| crystal | symmetry | functional | theoretical least direct gap [eV] |
|---|---|---|---|
| NaTaSeF4 | Cc | HSE06 | 2.76 |